| compound | functional | remark | Ta···Cl separation in the product after cleavage of this bond [angstrom] | Ta–Cl Mayer bond order in the product (broken bond) | length of the newly formed Ta–Ge bond in the product [angstrom] | Mayer bond order of the product's new tantalum–germanium bond | length of the newly formed Ge–Cl bond in the product [angstrom] | Mayer bond order of the product's new germanium–chlorine bond |
|---|---|---|---|---|---|---|---|---|
| homogeneous gas reaction Ta(CH3)3Cl2 + GeH2 → Ta(GeH2Cl)(CH3)3Cl (bond insertion) | ωB97X-D3(BJ) | the bond is only partly broken in the product | 2.68 | 0.42 | 2.81 | 0.46 | 2.29 | 0.75 |